Relaxed structures from a DFT study of interstitial F at the P core of the 90° Shockley partial in InP (F-43m)

They can include metastable forms and reference structures, such as a clean host or a free molecule. Learned potentials proposed many of the starting structures, and made any amorphous part.

The defect in the dipole's cell (FIn288P288, charge -2, net moment 1 μB), relaxed in r2SCAN:
577
Lattice="20.4103 -20.5032 0.021 22.9027 20.5032 -0.0398 0 0 16.707" pbc="T T T"
P 21.226 -17.519 0.022
In 23.619 -16.656 0.019
P 16.281 -14.093 0.018
P 23.516 -14.096 0.009
In 18.698 -13.241 0.015
P 11.419 -10.661 0.028
P 18.677 -10.677 0.009
In 21.091 -9.822 0.004
P 21.139 -7.262 0.001
In 8.951 -6.367 0.021
In 30.714 -6.408 0.012
P 37.688 -3.926 -0.007
P 8.852 -3.811 0.021
P 30.802 -3.844 -0.004
In 3.968 -2.981 0.02
In 1.139 0.43 0.04
In 8.189 0.406 0.039
P 36.876 2.932 0.005
In 39.284 3.844 -0.011
In 17.381 3.902 -0.011
P 17.444 6.446 -0.003
P 24.603 6.42 -0.012
P 31.89 6.357 0.03
In 19.836 7.286 -0.01
In 27.027 7.263 -0.007
In 34.304 7.253 -0.001
P 19.841 9.837 0
P 27.055 9.828 -0.007
In 15.043 10.635 0.023
In 22.239 10.693 -0.009
In 29.475 10.684 0.006
P 22.184 13.249 -0.006
P 29.44 13.249 -0.01
In 17.39 14.037 -0.009
In 24.588 14.103 -0.013
P 24.461 16.658 -0.02
In 19.631 17.5 -0.02
P 3.558 -0.441 0.088
In 31.875 3.746 0.064
P 15.005 13.179 0.075
In 14.548 0.594 0.194
In 33.22 -3.055 0.278
P 34.048 -0.621 0.938
In 12.059 0.595 1.462
P 36.082 -0.658 1.808
P 12.753 -3.718 1.931
In 25.426 0.419 1.923
In 12.672 -6.298 2.034
P 29.976 -0.522 2.009
P 22.959 -0.427 2.045
P 11.428 3.038 2.013
P 25.709 2.98 2.049
In 6.759 3.897 2.036
In 13.79 3.942 2.043
In 9.068 7.282 2.027
P 17.624 -17.51 2.109
In 20.031 -16.653 2.109
P 19.913 -14.096 2.101
P 27.086 -14.06 2.068
In 15.024 -13.273 2.105
In 22.318 -13.244 2.095
P 15.036 -10.689 2.099
P 22.285 -10.686 2.089
P 29.45 -10.681 2.072
In 31.861 -9.896 2.08
In 10.215 -9.763 2.12
In 17.461 -9.827 2.098
In 24.685 -9.823 2.086
P 31.846 -7.362 2.081
P 17.517 -7.259 2.1
P 24.717 -7.271 2.081
P 10.231 -7.175 2.108
In 19.943 -6.404 2.09
In 27.117 -6.42 2.074
P 27.207 -3.871 2.052
P 5.226 -3.817 2.119
P 20.098 -3.844 2.092
In 36.539 -3.169 2.126
In 22.525 -2.963 2.065
In 29.603 -3.05 2.075
In 7.649 -2.916 2.149
In 15.28 -2.928 2.058
P 15.908 -0.442 2.115
In 18.281 0.426 2.102
In 40.836 0.44 2.065
P 4.397 2.977 2.082
P 18.51 2.984 2.077
In 35.529 3.703 2.084
In 28.161 3.817 2.053
In 20.904 3.855 2.075
P 35.507 6.312 2.074
P 21.007 6.414 2.081
P 28.246 6.392 2.075
P 13.844 6.474 2.076
In 30.684 7.236 2.114
In 16.249 7.266 2.086
In 23.411 7.278 2.08
P 16.246 9.81 2.107
P 23.438 9.839 2.083
P 30.706 9.823 2.095
In 18.635 10.67 2.091
In 25.849 10.697 2.082
P 18.58 13.22 2.096
P 25.813 13.259 2.08
In 20.966 14.09 2.082
In 28.229 14.126 2.083
P 20.833 16.644 2.073
In 23.219 17.512 2.063
P 22.841 20.059 2.064
In 34.228 -6.537 2.215
In 4.798 0.432 2.151
P 33.022 2.891 2.221
P 7.25 -0.376 2.262
P 34.175 -4.009 2.398
In 32.307 0.402 2.481
P 12.321 -0.419 3.854
In 28.802 0.424 4.031
P 30.639 -4.078 4.142
In 26.089 -2.984 4.142
In 11.646 -2.884 4.091
P 26.415 -0.437 4.113
P 39.575 -0.441 4.096
In 37.087 0.406 4.057
P 14.926 2.972 4.117
P 7.88 3.104 4.146
In 24.512 3.847 4.139
In 39.277 3.829 4.147
In 10.27 3.937 4.112
P 10.26 6.478 4.117
P 21.229 -17.52 4.196
In 23.627 -16.663 4.193
P 16.273 -14.109 4.189
P 23.507 -14.108 4.184
In 18.691 -13.253 4.187
In 25.902 -13.252 4.174
P 11.42 -10.684 4.199
P 18.675 -10.69 4.181
P 25.854 -10.702 4.173
In 28.251 -9.871 4.165
In 13.832 -9.773 4.177
In 21.088 -9.834 4.177
P 21.137 -7.275 4.173
P 28.246 -7.333 4.164
P 13.86 -7.185 4.155
In 30.662 -6.594 4.178
In 16.31 -6.367 4.184
In 23.542 -6.401 4.165
In 9.031 -6.238 4.2
P 37.704 -3.913 4.243
P 16.431 -3.803 4.189
P 23.679 -3.847 4.156
P 9.069 -3.631 4.207
In 3.936 -2.989 4.195
In 18.9 -2.965 4.173
P 3.538 -0.446 4.186
P 19.364 -0.434 4.228
In 1.128 0.43 4.172
In 14.718 0.4 4.191
In 21.8 0.434 4.158
P 29.351 2.945 4.166
P 22.089 2.988 4.157
P 36.845 2.959 4.158
In 17.315 3.833 4.157
P 17.41 6.392 4.175
P 24.62 6.415 4.158
P 31.875 6.351 4.231
In 34.308 7.225 4.168
In 12.657 7.288 4.163
In 19.805 7.255 4.168
In 27.041 7.278 4.158
P 12.642 9.824 4.166
P 19.825 9.812 4.177
P 27.081 9.85 4.165
In 15.052 10.614 4.206
In 22.222 10.681 4.171
In 29.504 10.731 4.175
P 22.17 13.237 4.171
P 29.51 13.314 4.165
In 17.392 14.043 4.201
In 24.572 14.095 4.164
P 24.436 16.65 4.156
In 19.634 17.523 4.157
In 31.854 3.763 4.307
P 15.026 13.147 4.258
In 8.367 0.587 4.39
In 32.919 -3.098 4.456
P 32.217 -0.612 5.014
In 10.851 0.589 5.656
P 30.165 -0.65 5.91
P 27.177 -3.902 6.243
In 29.576 -3.141 6.214
In 22.527 -2.978 6.249
P 36.094 -0.482 6.196
In 40.808 0.428 6.19
In 25.347 0.456 6.233
P 11.437 3.037 6.177
P 25.691 3.002 6.244
In 20.894 3.841 6.241
In 13.826 3.858 6.22
In 28.137 3.85 6.23
P 13.839 6.413 6.234
In 9.068 7.274 6.218
In 23.408 7.265 6.244
P 25.802 13.243 6.249
In 28.216 14.105 6.245
In 23.218 17.524 6.244
P 22.849 20.073 6.217
P 17.598 -17.518 6.28
In 20.012 -16.666 6.281
P 19.9 -14.106 6.278
P 27.084 -14.069 6.275
In 22.307 -13.254 6.273
In 15.064 -13.234 6.279
P 15.05 -10.662 6.262
P 22.275 -10.695 6.269
P 29.449 -10.686 6.256
In 31.855 -9.881 6.281
In 10.219 -9.773 6.287
In 17.475 -9.82 6.268
In 24.674 -9.832 6.257
P 17.527 -7.259 6.258
P 24.701 -7.279 6.257
P 31.841 -7.348 6.289
P 10.232 -7.183 6.284
In 27.106 -6.452 6.255
In 19.951 -6.406 6.26
In 12.671 -6.302 6.268
P 20.102 -3.851 6.251
P 5.203 -3.845 6.272
P 12.742 -3.717 6.272
In 36.476 -3.023 6.297
In 7.613 -2.922 6.271
In 15.249 -2.913 6.3
P 6.995 -0.434 6.32
P 22.94 -0.439 6.254
In 4.625 0.422 6.307
In 18.122 0.432 6.3
P 4.385 2.981 6.266
P 18.486 2.978 6.25
In 35.629 3.82 6.288
In 6.758 3.885 6.261
P 21.001 6.403 6.253
P 28.235 6.414 6.256
P 35.553 6.392 6.26
In 16.233 7.249 6.266
In 30.67 7.26 6.299
P 16.242 9.795 6.294
P 23.434 9.826 6.255
P 30.702 9.838 6.27
In 18.633 10.657 6.27
In 25.845 10.682 6.252
P 18.587 13.205 6.284
In 20.966 14.099 6.259
P 20.832 16.655 6.25
In 34.23 -6.517 6.354
P 15.66 -0.376 6.415
P 33.206 2.936 6.396
P 34.164 -3.986 6.457
In 33.729 0.425 6.778
P 10.579 -0.437 8.031
In 29.144 0.42 8.143
P 26.636 -0.432 8.241
In 25.892 -13.207 8.348
P 25.867 -10.661 8.348
In 28.271 -9.831 8.341
P 28.286 -7.284 8.347
P 13.893 -7.233 8.332
In 23.546 -6.399 8.349
P 30.734 -3.908 8.342
P 16.483 -3.844 8.345
P 23.691 -3.839 8.341
In 18.929 -2.987 8.347
In 26.102 -2.958 8.329
In 11.271 -2.905 8.263
P 19.357 -0.453 8.34
P 39.723 -0.446 8.316
In 21.76 0.441 8.321
In 37.297 0.369 8.292
P 7.937 2.981 8.327
P 22.073 2.99 8.335
P 29.397 2.969 8.292
P 15.005 3.107 8.333
In 39.279 3.839 8.343
In 10.296 3.894 8.276
In 17.381 3.902 8.344
In 24.494 3.863 8.33
P 10.258 6.44 8.299
P 24.601 6.42 8.341
In 12.66 7.249 8.322
In 19.836 7.285 8.345
In 27.025 7.264 8.346
P 12.651 9.788 8.332
P 27.054 9.828 8.346
In 22.238 10.695 8.344
P 29.44 13.249 8.342
P 22.183 13.251 8.346
In 24.585 14.106 8.338
P 24.457 16.662 8.329
In 19.617 17.506 8.341
P 21.22 -17.523 8.37
In 23.614 -16.662 8.37
P 16.278 -14.098 8.372
P 23.51 -14.102 8.361
In 18.694 -13.244 8.369
P 11.417 -10.675 8.382
P 18.673 -10.68 8.362
In 13.841 -9.806 8.359
In 21.087 -9.825 8.357
P 21.135 -7.265 8.354
In 30.686 -6.455 8.366
In 8.952 -6.368 8.374
In 16.333 -6.398 8.352
P 37.666 -3.899 8.379
P 8.853 -3.812 8.374
In 3.964 -2.979 8.37
P 3.54 -0.441 8.43
In 1.113 0.425 8.373
In 8.189 0.405 8.391
P 36.873 2.93 8.359
In 31.882 3.768 8.443
P 17.444 6.445 8.354
P 31.884 6.356 8.386
In 34.311 7.236 8.357
P 19.842 9.835 8.358
In 15.042 10.641 8.379
In 29.474 10.685 8.36
P 14.997 13.184 8.433
In 17.375 14.061 8.361
In 14.548 0.594 8.548
In 33.113 -3.059 8.586
P 33.815 -0.648 9.111
In 12.059 0.595 9.817
P 12.754 -3.719 10.284
P 29.999 -0.501 10.327
P 35.983 -0.528 10.275
In 25.383 0.442 10.327
P 27.086 -14.061 10.42
In 22.318 -13.244 10.449
P 22.285 -10.686 10.443
P 29.452 -10.682 10.425
In 31.865 -9.896 10.434
In 24.684 -9.823 10.441
P 31.853 -7.365 10.432
P 24.716 -7.269 10.436
In 19.943 -6.405 10.445
In 27.118 -6.424 10.432
In 12.672 -6.298 10.387
P 27.214 -3.869 10.419
P 20.097 -3.845 10.447
In 22.525 -2.968 10.427
In 29.612 -3.042 10.431
In 15.28 -2.928 10.412
P 22.938 -0.428 10.4
In 40.845 0.435 10.427
P 4.394 2.977 10.432
P 11.428 3.039 10.367
P 18.509 2.983 10.432
P 25.712 2.991 10.404
In 28.175 3.817 10.409
In 6.757 3.895 10.389
In 13.79 3.943 10.398
In 20.903 3.854 10.43
P 35.509 6.301 10.435
P 21.008 6.411 10.434
P 28.246 6.391 10.426
P 13.844 6.476 10.431
In 9.069 7.282 10.381
In 16.248 7.271 10.442
In 23.41 7.278 10.434
P 23.438 9.839 10.435
P 30.706 9.825 10.447
In 18.633 10.677 10.445
In 25.848 10.7 10.434
P 25.812 13.261 10.43
In 20.964 14.093 10.435
In 28.228 14.128 10.435
P 20.833 16.644 10.424
In 23.218 17.512 10.415
P 22.85 20.058 10.414
P 17.625 -17.512 10.459
In 20.029 -16.655 10.46
P 19.914 -14.097 10.453
In 15.025 -13.277 10.464
P 15.036 -10.691 10.453
In 10.217 -9.765 10.473
In 17.461 -9.828 10.453
P 17.516 -7.259 10.454
P 10.232 -7.176 10.46
P 5.225 -3.815 10.469
In 36.504 -3.02 10.478
In 7.647 -2.915 10.501
P 15.908 -0.442 10.469
In 4.79 0.43 10.493
In 18.281 0.425 10.459
In 35.556 3.685 10.46
In 30.682 7.239 10.477
P 16.244 9.814 10.462
P 18.577 13.227 10.451
In 34.224 -6.494 10.564
P 7.244 -0.376 10.611
P 33.036 2.862 10.575
P 34.162 -3.967 10.707
In 32.34 0.369 10.91
P 12.321 -0.419 12.208
In 28.788 0.433 12.342
In 11.645 -2.884 12.444
In 37.175 0.395 12.409
P 21.229 -17.519 12.549
In 23.627 -16.662 12.545
P 16.287 -14.099 12.545
P 23.509 -14.107 12.537
In 25.903 -13.251 12.526
In 18.701 -13.245 12.54
P 18.681 -10.683 12.535
P 25.856 -10.7 12.526
In 28.253 -9.87 12.517
In 13.834 -9.769 12.531
In 21.093 -9.829 12.531
P 21.14 -7.271 12.528
P 28.25 -7.332 12.521
P 13.861 -7.182 12.508
In 30.666 -6.593 12.523
In 16.311 -6.365 12.538
In 23.545 -6.399 12.522
P 30.653 -4.079 12.493
P 16.431 -3.801 12.543
P 23.683 -3.845 12.516
In 3.937 -2.989 12.547
In 18.9 -2.964 12.529
In 26.094 -2.983 12.509
P 3.547 -0.446 12.537
P 26.409 -0.435 12.478
P 39.667 -0.435 12.501
In 1.14 0.431 12.52
In 14.718 0.4 12.545
In 21.801 0.435 12.528
P 29.358 2.947 12.522
P 14.926 2.972 12.471
P 22.088 2.988 12.511
P 36.882 2.963 12.53
P 7.879 3.105 12.499
In 17.315 3.833 12.511
In 24.511 3.847 12.502
In 39.294 3.838 12.504
In 10.27 3.94 12.466
P 17.41 6.392 12.528
P 24.62 6.415 12.512
P 10.261 6.481 12.471
In 34.315 7.232 12.522
In 12.658 7.293 12.519
In 19.806 7.254 12.521
In 27.04 7.281 12.51
P 12.645 9.83 12.523
P 19.828 9.809 12.526
P 27.081 9.853 12.515
In 22.223 10.68 12.523
In 29.504 10.733 12.528
P 22.173 13.236 12.521
P 29.509 13.316 12.516
In 17.386 14.08 12.543
In 24.574 14.095 12.516
P 24.438 16.649 12.506
In 19.644 17.532 12.513
P 11.421 -10.678 12.552
In 9.031 -6.237 12.552
P 37.697 -3.876 12.561
P 9.067 -3.63 12.558
P 19.365 -0.434 12.585
P 31.88 6.356 12.583
In 15.051 10.634 12.557
P 15.023 13.169 12.604
In 8.363 0.587 12.74
In 31.867 3.768 12.652
In 32.941 -3.105 12.798
P 32.251 -0.628 13.405
In 10.848 0.589 14.007
P 30.157 -0.681 14.179
P 36.05 -0.463 14.519
P 11.435 3.037 14.53
P 17.613 -17.515 14.641
In 20.022 -16.659 14.638
P 19.909 -14.099 14.632
P 27.086 -14.066 14.629
In 15.079 -13.213 14.63
In 22.315 -13.249 14.627
P 22.28 -10.691 14.623
P 29.453 -10.679 14.609
P 15.059 -10.645 14.616
In 31.857 -9.867 14.636
In 10.218 -9.768 14.64
In 17.483 -9.81 14.622
In 24.679 -9.828 14.612
P 17.532 -7.251 14.612
P 24.707 -7.277 14.612
P 31.847 -7.331 14.643
P 10.232 -7.178 14.637
In 19.955 -6.401 14.615
In 27.11 -6.446 14.612
In 12.671 -6.3 14.621
P 27.184 -3.9 14.61
P 5.202 -3.844 14.625
P 20.104 -3.847 14.606
P 12.742 -3.715 14.625
In 29.586 -3.152 14.568
In 22.529 -2.972 14.61
In 36.5 -2.986 14.63
In 7.613 -2.921 14.624
P 22.958 -0.437 14.612
In 25.386 0.434 14.644
In 40.889 0.437 14.56
P 4.384 2.983 14.621
P 18.487 2.978 14.603
P 25.688 2.993 14.597
In 20.895 3.84 14.597
In 6.758 3.887 14.615
In 13.826 3.859 14.574
In 28.123 3.859 14.579
In 35.676 3.864 14.624
P 13.839 6.414 14.588
P 21.003 6.402 14.606
P 28.236 6.423 14.604
P 35.569 6.428 14.618
In 9.07 7.279 14.572
In 16.233 7.252 14.617
In 23.409 7.265 14.599
P 16.242 9.8 14.641
P 23.435 9.827 14.608
P 30.702 9.841 14.622
In 18.634 10.657 14.614
In 25.847 10.682 14.605
P 18.591 13.205 14.614
P 25.802 13.243 14.602
In 20.972 14.094 14.611
In 28.216 14.105 14.599
P 20.843 16.648 14.601
In 23.228 17.52 14.6
P 22.908 20.073 14.589
In 34.238 -6.504 14.709
In 15.248 -2.912 14.654
P 6.996 -0.433 14.674
In 4.627 0.424 14.662
In 18.123 0.432 14.657
P 33.26 3.013 14.729
In 30.676 7.261 14.659
P 34.191 -3.968 14.814
P 15.661 -0.376 14.769
In 33.666 0.522 15.256
P 10.577 -0.436 16.383
In 29.505 0.479 16.445
In 37.338 0.384 16.522
F 31.772 0.787 16.494
In 11.271 -2.904 16.617
P 26.752 -0.424 16.599
P 29.385 3.023 16.641
In 10.296 3.894 16.629
In 25.899 -13.198 16.702
P 25.879 -10.649 16.702
In 13.843 -9.799 16.712
In 28.284 -9.811 16.695
P 28.312 -7.259 16.701
P 13.895 -7.227 16.686
In 16.334 -6.395 16.705
In 23.55 -6.392 16.702
P 16.483 -3.841 16.699
P 23.702 -3.835 16.694
In 18.929 -2.984 16.701
In 26.102 -2.904 16.679
P 19.363 -0.451 16.694
P 39.747 -0.449 16.655
In 21.771 0.437 16.677
P 7.936 2.981 16.681
P 22.075 2.989 16.689
P 15.006 3.106 16.686
In 24.498 3.862 16.683
P 10.258 6.441 16.653
In 12.659 7.251 16.675
P 12.651 9.791 16.685
